## trigonal AgLuTe2 in P-3m1, no. 164, (10-10)-oriented surface, 11.1 Å slab
HSE12s results
CBM depth below vacuum: 4.1 eV

## rhombohedral Ga4PtRu3 in R-3m, no. 166, neutral ruthenium vacancy defect (Vac_Ru) (14-fold site), 32-atom supercell, referenced to the pure elements
PBEsol results
E_f: 0.7 eV

## tetragonal CrN5Ti2Zr2 in I4/mmm, no. 139
MACE-MPA-0 (machine-learned potential) results
arithmetic mean of the Voigt and Reuss shear moduli: 118.0 GPa
E_Hill: 305.9 GPa
single-crystal elastic constant C11: 418.0 GPa
single-crystal elastic constant C12: 208.7 GPa
single-crystal elastic constant C13: 138.0 GPa
single-crystal elastic constant C33: 451.5 GPa

## rhombohedral CMoTi in R3m, no. 160, tantalum-for-molybdenum substitution (Ta_Mo) (site 2 of 2), 1 of 8 replaced
LDA results
DOS near EF (about ±0.4 eV): 0.787 states/eV per atom

## Pb5Sn3Te8 in Cmmm, neutral Pb vacancy (site 1 of 3), 32-atom cell, from the pure elements
r2SCAN results
E_f: 1.9 eV

## tetragonal ordered TiTa0.5Nb0.5C2 in I4/mmm, no. 139, phosphorus-for-carbon substitution (P_C) (next to 2 Nb, 2 Ta and 2 Ti), 1 of 16 replaced
PBEsol results
DOS near EF (about ±0.4 eV): 0.295 states/eV per atom

## hexagonal Al3Co in P6_3/mmc, no. 194, (0001)-oriented surface, 3.7 Å slab
PBEsol results
magnetization M: 0.2 μB per atom

## Cu4Pd2AuSn in Amm2
r2SCAN results
DOS near EF (about ±0.4 eV): 0.327 states/eV per atom
excess enthalpy over a mechanical mixture of P-6m2 Cu6AuSn and P-6m2 Pd6AuSn: -71.30 meV atom⁻¹

## TaSe2H in R3m, sheet, 2 layers
HSE12s results
CBM depth below vacuum: 3.6 eV

## orthorhombic ordered MoSi1.5Ge0.5 in Amm2, no. 38
r2SCAN results
DOS near EF (about ±0.2 eV): 0.074 states/eV per atom

## monoclinic Ag2AsMn2S6 in C2/m, no. 12, (110)-oriented surface, 5.1 Å slab
LDA results
remark: not the ground state
calculated band-gap energy: 0.0 eV

## trigonal Fe5Sn in P-3m1, no. 164, (10-10)-oriented surface, 14.2 Å slab
HSE06 results
remark: doubtful: it includes the strain energy of another functional's geometry
surface energy γ: 1.9 J/m^2